## ordered Pt2Al0.5Ga0.5 (Pmc21)
r²SCAN results
cell volume per atom: 15 Å³ per atom

## La3Cr2N6 (I4/mmm)
r²SCAN results
remark: doubtful
cell volume per atom: 14 Å³ per atom